Experiment gives BaSi2 (phase not stated) at ambient pressure a band gap of 1.3 eV (approximate value).
Task: estimate the HSE06 result for BaSi2 in P4332 (at 4.5 GPa).
Answer: computed VBM–CBM gap 0.34 eV